harmonic transition-state theory on RPBE//rev-vdW-DF2 predicts that scission of surface-bound CCHC(CC)CHCHCC into surface-bound CCHCCHCHCC and C2 on Ru(0001) predosed with O to 7.9 atoms/nm² (1.02 nm² cell) (remark: the layer rearranges into a higher form than its reference, and a lower one may exist) has a log10 of the forward rate constant in s⁻¹ (200 °C) of -1.8, a log10 of the forward rate constant in s⁻¹ (300 °C) of 0.8, a log10 of the forward rate constant in s⁻¹ (400 °C) of 2.6 and a log10 of the backward rate constant in s⁻¹ (300 °C, per site at unit coverages) of 7.5.
harmonic transition-state theory on RPBE//rev-vdW-DF2 gives the reaction Mo(N(CH3)2)4* + H* → Mo(N(CH3)2)3* + HN(CH3)2* on Mo(321) (remark: the barrier may be far too high, as the path may not begin at the reactant's lowest pose; only an estimate, as no saddle converged; further bonds break past the saddle) a log10 of the forward rate constant in s⁻¹ (200 °C, per site at unit coverages) of 3.6, a log10 of the forward rate constant in s⁻¹ (300 °C, per site at unit coverages) of 5.1, a log10 of the forward rate constant in s⁻¹ (400 °C, per site at unit coverages) of 6.3 and a log10 of the backward rate constant in s⁻¹ (300 °C, per site at unit coverages) of -5.8.